Simulation summary

Task: estimate the optB86b-vdW on r²SCAN geometries result for interstitial tungsten in Ta₄N₃ (space group I4/mmm) (ordered phase of the alloy) (remark: not checked against measurements).
Answer: solution energy of W relative to bulk W 8.80 eV

Task: estimate the LAK on r²SCAN geometries result for an In atom (bonded to 5 O; 2.85 Å from the defect) at interstitial H (charge +1; as a hydroxyl; nearest metals Zn at 2.3 Å, Zn at 2.3 Å, Zn at 2.5 Å, In at 2.6 Å and In at 2.7 Å) in amorphous In-Ga-Zn oxide (In:Ga:Zn = 3:1:2) (remark: such values missed their lab check, which had only other elements; a learned potential made the glass).
Answer: ¹¹⁵In quadrupolar coupling constant C_Q -150 MHz

Task: estimate the ωB97M-V//ωB97X-D3(BJ) result for gaseous Rh(acac)⁻ (doublet, anion of: (acetylacetonato)rhodium) (remark: a ground state's spin is unsure; spin-contaminated).
Answer: electronic energy of the S = 3/2 state relative to the S = 1/2 state 0.08 eV

Task: estimate the HSE06+D3(BJ) result for an O vacancy near the interface of amorphous HfO2 on monolayer MoS2 (4.2 Å into the amorphous HfO2 from interface 1, at a site bonded to 3 Hf, Fermi level at the VBM of monolayer MoS2, against O2 molecules) (remark: one site in one model; not checked against measurements).
Answer: formation energy (q = +1) 3.50 eV and formation energy (q = 0) 6.21 eV

Q: What does DFT-HSE06 give for L12 YPt₃ (DFT-r2SCAN optimised crystal structure)?
A: The Sharvin conductance per unit area through the (001) plane is 0.607 ×10¹⁵ S/m², the Sharvin conductance per unit area through the (110) plane is 0.644 ×10¹⁵ S/m² and the Sharvin conductance per unit area through the (111) plane is 0.673 ×10¹⁵ S/m².

Q: What does transition-state theory on r²SCAN+rVV10 give for tetrakis(ethylmethylamido)hafnium adsorbed on a full inhibitor layer of (dimethylamino)trimethylsilane (bound by SiMe3(NMe2) + H* → SiC3H9* + C2H7N; 2.8 per nm²), less one molecule per cell, on amorphous SiO2 with 4.1 OH per nm² (1.45 nm² cell, gas at 10 Pa) (remark: not checked against measurements; one patch of a glass that a learned potential made; the slab has a lower form; with estimated vibrations)?
A: The log10(equilibrium coverage) of the molecularly adsorbed species at 250 °C, as a fraction of sites and with reactions neglected is -9.6.

Q: What does rev-vdW-DF2 give for the reaction Al(CH3CH(CH2)CH3)(EtCp)* → Al(CH3CH(CH2)CH3)* + (EtCp)* on Al/Ni-terminated NiAl(110)?
A: The d(Al–C) at the transition state for the bond being cleaved is 3.08 Å, the transition-state imaginary-mode wavenumber with immobile slab atoms, sign dropped is 55 cm-1, the net adsorbate charge at the transition state from Bader analysis is 0.02 e and the zero-point energy contribution to the forward activation barrier is -0.03 eV.

Q: What does rev-vdW-DF2 give for the reaction CoCl₂* + Zn* → CoCl* + ZnCl* on the Co(0001) surface (remark: this method missed its lab check; the saddle is only one stage's, and another may be higher; DFT didn't follow the whole path; the saddle is mainly another motion than the bond's breaking)?
A: The Ea relative to separately adsorbed reactants is 0.41 eV.

Q: What does optB88-vdW//rev-vdW-DF2 give for AlB2-type scandium diboride (space group P6/mmm) (remark: not checked against measurements)?
A: The harmonic-level free energy change on formation from the elements at 200 °C is -0.878 eV/atom, the harmonic-level free energy change on formation from the elements at 300 °C is -0.875 eV/atom and the harmonic-level free energy change on formation from the elements at 400 °C is -0.872 eV/atom.

Task: estimate the HSE06 (relaxed in HSE06) result for one excess H2O in molecular or dissociated (2 OH) form in a-InGaZnO₄ with its density lowered to 4.75 g/cm³ (at a site beside a void where it rests at charge 0 as two hydroxyls, with O bonded to Ga at 1.89 Å, Ga at 2.19 Å, and O bonded to Zn at 1.88 Å, In at 2.20 Å) (remark: a learned potential made the glass; not checked against measurements, and a related check on crystals missed; one site in one model; includes a lasting rearrangement of the glass).
Answer: energy difference ΔE (two hydroxyls minus intact molecule) -0.29 eV

Task: estimate the harmonic transition-state theory on RPBE//rev-vdW-DF2 result for bond scission in MoCl₅* giving MoCl₄* + Cl* on Si-terminated tetragonal MoSi₂(112) after adsorption of an additional 16.9 Si atoms nm⁻² (A = 1.24 nm²) (remark: the layer has a lower arrangement that the search missed; the surface itself rearranges; counts from the reactant's rearranged layer; the top may be too high, as its layer is in a higher form than the reactant's; may be too fast, as any rise to the separated fragments isn't counted).
Answer: log10 of the reactive sticking probability at 300 °C 0.0

Q: What does r²SCAN+rVV10 give for Ba-doped monoclinic ZrO₂ (P21/c) with Ba on 3.12% of cation sites and charge-compensating vacancies on 1.56% of O sites (in-plane lattice fixed to the polar phase's (001) plane at -1% biaxial strain, most stable orientation of this phase, one Zr₃₁BaO₆₃ special quasirandom structure) (remark: not checked against measurements)?
A: The theoretical band-gap energy (counting any defect levels) is 4.24 eV.